| formula | system | functional | remark | result |
|---|---|---|---|---|
| amorphous HfO2 with 6.7 OH/nm² | reaction O-H* + Mo(NMe2)4 → O-Mo(NMe2)3* + HNMe2 (Mo(NMe2)4 = tetrakis(dimethylamido)molybdenum), 1.19 nm² cell, gas at 10 Pa | transition-state theory on optB88-vdW//r2SCAN+rVV10 | not checked against measurements; one patch of a glass that a learned potential made; the path was followed in a higher electronic state | Arrhenius activation energy of the gaseous product's desorption step, 250 °C 0.77 eV; log10[k_des(product) (s⁻¹)] at 250 °C 10.7 |
| clean (0001) facet of Ru | reaction Hf(NMe2)4 → C8H23HfN4* + H* (by C-H scission; Hf(NMe2)4 = tetrakis(dimethylamido)hafnium) at a full inhibitor layer of CF3C2H4SH (bound by CF3C2H4SH → C3H4SF3* + ½ H2; 5.7 per nm²), less one molecule per cell,, 1.57 nm² cell, gas at 10 Pa | transition-state theory on rev-vdW-DF2//r2SCAN+rVV10 | not checked against measurements; an unconfirmed saddle; the reference layer relaxed to a lower form; with estimated vibrations | Arrhenius activation energy of the reaction from the adsorbed state at 250 °C 1.79 eV; log10 of the first-order rate constant for reaction of the adsorbed species, in s⁻¹, at 250 °C -8.6; log10 of the reaction probability per surface collision at 250 °C -24.7 |
| clean (111) facet of Cu | bis(cyclopentadienyl)dimethylhafnium adsorbed on a full inhibitor layer of pyridine (bound by pyridine → C5H4N* + ½ H2; 4.7 per nm²), less one molecule per cell,, 1.48 nm² cell | optB88-vdW//r2SCAN+rVV10 | not checked against measurements | adsorption energy for molecular (undissociated) adsorption, negative if favourable -0.89 eV |
| TiN(111), with a full layer of O in the places of the next N, and H on one O in three versus amorphous SiO2 with 4.1 OH per nm² | initial uptake of dimethylbis(methylcyclopentadienyl)hafnium with no inhibitor, precursor at 10 Pa | transition-state theory on r2SCAN+rVV10 (no better than guessing on published processes) | this method missed its lab check on sticking probabilities; first steps on ideal surfaces, not a film's selectivity; one patch of a glass that a learned potential made; the slab has a lower form; this approach missed its lab check on selectivity; uptake on oxidised TiN may be too high | log10(rate on oxidised TiN / rate on SiO2) at 150 °C -0.5; log10(rate on oxidised TiN / rate on SiO2) at 250 °C -0.3; log10(rate on oxidised TiN / rate on SiO2) at 350 °C -0.1 |
| clean (111) facet of Rh | reaction C4H9S* → C4H8 + SH* at a full inhibitor layer of butanethiol (bound by BuSH → C4H9S* + ½ H2; 7.0 per nm²), 0.99 nm² cell | transition-state theory on r2SCAN+rVV10 | this method missed its lab check on layers' densities and losses; a higher saddle may lie on the way; a lower path may exist; r2SCAN+rVV10's magnetism here may be an artefact; the loss may only thin the layer; with estimated vibrations | log10(net TOF / s⁻¹) at 150 °C, without competing reactions -14.5; log10(net TOF / s⁻¹) at 250 °C, without competing reactions -9.3; log10(net TOF / s⁻¹) at 350 °C, without competing reactions -5.8; log10(net TOF / s⁻¹) at 450 °C, without competing reactions -3.2 |
| bare Cu(111) versus methylated amorphous SiO2 (SiOCH model) with 2.8 Si-CH3 per nm² and 1.4 OH per nm² | initial uptake of bis(1-dimethylamino-2-propoxo)copper with no inhibitor, precursor at 10 Pa | transition-state theory on rev-vdW-DF2//r2SCAN+rVV10 (no better than guessing on published processes) | this method missed its lab check on sticking probabilities; first steps on ideal surfaces, not a film's selectivity; one patch of a glass that a learned potential made; the slab may have a lower form; this approach missed its lab check on selectivity; uptake on Cu(111) may be too high | log10 of the ratio of the uptake rate on Cu(111) to that on SiOCH at 150 °C 0.4; log10 of the ratio of the uptake rate on Cu(111) to that on SiOCH at 250 °C 0.4; log10 of the ratio of the uptake rate on Cu(111) to that on SiOCH at 350 °C 0.9 |
| clean (110) facet of W | reaction Ru(EtCp)2 → Ru(EtCp)* + EtCp* (Ru(EtCp)2 = bis(ethylcyclopentadienyl)ruthenium) at a full inhibitor layer of aniline (bound by aniline → C6H6N* + ½ H2; 2.7 per nm²), 1.48 nm² cell | r2SCAN+rVV10 | not checked against measurements; a structure isn't fully relaxed; from a constrained structure, not a true saddle | E_TS relative to the separated reactants 4.06 eV; energy barrier with respect to the adsorbed state 5.09 eV; TS energy on the inhibited surface relative to that on the uninhibited surface, each at its best site 7.47 eV |
| amorphous WO3 with 4.1 OH/nm² (model of the native oxide on W) | reaction C2H5O* + H2 → EtOH + H* at a full inhibitor layer of ethanol (bound by EtOH + OH* → C2H5O* + H2O; 3.4 per nm²), 1.46 nm² cell | HSE06-D3(BJ)//r2SCAN+rVV10 | r2SCAN+rVV10 missed its lab check on layers' densities and losses; one patch of a glass that a learned potential made | energy barrier with respect to the adsorbed state 2.00 eV; E_TS relative to the separated reactants 1.88 eV; ΔE_r for forming the adsorbed products from the non-interacting reactants 0.87 eV; reaction energy to the fully separated products, referenced to the separated reactants 0.90 eV; desorption energy of the gaseous by-product 0.03 eV |